Simulation summary

Formula; Case; Functional; Shortest Cr-C distance (center to ligand) [Å]; Longest Cr-C distance (center to ligand) [Å]; Smallest C-Cr-C angle [degrees]; Largest C-Cr-C angle [degrees]
gaseous Cr(CO)4(CNMe); name: tetracarbonyl(methyl isocyanide)chromium; ωB97X-D3(BJ); 1.835; 1.993; 89; 178